Compound  Symmetry  Functional  Remark  Result
Na₂SICl₃Br₂  Fmm2, #42  r²SCAN  doubtful  directionally averaged hole effective mass (harmonic mean) 1.056 m_0
BeZn₃Se₂STe  Cm, #8  PBEsol+D3  -  directionally averaged hole effective mass (harmonic mean) 0.314 m_0
ordered Ba₀.₅Sr₀.₅PbO₂  P4/mmm, #123  HSE03  -  directionally averaged hole effective mass (harmonic mean) 0.175 m_0
K4ZnBiSb  R3m  r²SCAN  doubtful  directionally averaged hole effective mass (harmonic mean) 1.585 m_0
LiZrRuAs  F-43m, #216  LDA (VWN)  -  directionally averaged hole effective mass (harmonic mean) 0.643 m_0
NaAgZnSiTe₄  I-4, #82  LDA  doubtful  directionally averaged hole effective mass (harmonic mean) 0.266 m_0
Li₄ZnN₂  R-3m, #166  GGA-PBEsol  -  directionally averaged hole effective mass (harmonic mean) 1.185 m_0; polycrystalline shear modulus in the Voigt-Reuss-Hill approximation 46.47 GPa; isotropic Young's modulus in the Voigt–Reuss–Hill (VRH) scheme 113.8 GPa; elastic constant C11 126.3 GPa; elastic constant C12 24.91 GPa
ordered LiMg₀.₅Zn₀.₅Bi  P-4m2, #115  mBJ  -  directionally averaged hole effective mass (harmonic mean) 0.103 m_0
Ba₂Sc₂O₅  C2/m, #12  GGA-PBEsol  doubtful: two programs disagree under PBEsol  directionally averaged hole effective mass (harmonic mean) 1.928 m_0
BaBi₂S₄  R-3m, #166  GAM  -  directionally averaged hole effective mass (harmonic mean) 0.995 m_0
LiCdTeI  R3m, #160  r²SCAN  doubtful  directionally averaged hole effective mass (harmonic mean) 0.316 m_0
AgCd₂InS₄  I-42m, #121  r2SCAN+rVV10  -  directionally averaged hole effective mass (harmonic mean) 0.375 m_0
Ca₂AlNbO₆  Fm-3m, #225  GGA-PBEsol  doubtful  directionally averaged hole effective mass (harmonic mean) 1.130 m_0
KIn₄I₅  I4/m, #87  SG4  -  directionally averaged hole effective mass (harmonic mean) 0.482 m_0
ordered AlSb₀.₇₅As₀.₂₅  P2₁, #4  r²SCAN  doubtful: the gap is so narrow that the bands may be inverted  directionally averaged hole effective mass (harmonic mean) 0.114 m_0
Sr₂BiInS₅  Cmc2₁, #36  GGA-PBEsol  -  directionally averaged hole effective mass (harmonic mean) 0.667 m_0; polycrystalline shear modulus in the Voigt-Reuss-Hill approximation 24.81 GPa; isotropic Young's modulus in the Voigt–Reuss–Hill (VRH) scheme 63.38 GPa; maximum zone-centre phonon frequency ω_max of the modelled cell 350.3 1/cm; νH 0.277; speed of sound (longitudinal, polycrystalline) 4.015 km s⁻¹
Mg₂PbSnS₄  P2/m, #10  r²SCAN  -  directionally averaged hole effective mass (harmonic mean) 0.342 m_0
Mg2Pb4S3Se3  Cm  r²SCAN  -  directionally averaged hole effective mass (harmonic mean) 0.388 m_0
ordered In₀.₅Al₀.₅As₀.₂₅Sb₀.₇₅  Pmm2, #25  r²SCAN  -  directionally averaged hole effective mass (harmonic mean) 0.127 m_0
ordered Ga₀.₂₅Al₀.₇₅P₀.₇₅Sb₀.₂₅  Cm, #8  LDA  doubtful: the gap is so narrow that the bands may be inverted  directionally averaged hole effective mass (harmonic mean) 0.291 m_0
YSc3O8  Cm  TM  doubtful  directionally averaged hole effective mass (harmonic mean) 2.674 m_0
SrBiS₂Cl  C2/m, #12  GGA-PBEsol  -  directionally averaged hole effective mass (harmonic mean) 2.873 m_0; polycrystalline shear modulus in the Voigt-Reuss-Hill approximation 11.30 GPa; isotropic Young's modulus in the Voigt–Reuss–Hill (VRH) scheme 29.97 GPa; νH 0.326; speed of sound (longitudinal, polycrystalline) 3.066 km s⁻¹
Ba2SrS3  P-3m1  LDA  -  directionally averaged hole effective mass (harmonic mean) 0.514 m_0; polycrystalline shear modulus in the Voigt-Reuss-Hill approximation 29.78 GPa; isotropic Young's modulus in the Voigt–Reuss–Hill (VRH) scheme 75.25 GPa; elastic constant C11 89.47 GPa; elastic constant C12 29.03 GPa
BiSbNb₂O₈  Cm, #8  optB86b-vdW  -  directionally averaged hole effective mass (harmonic mean) 2.237 m_0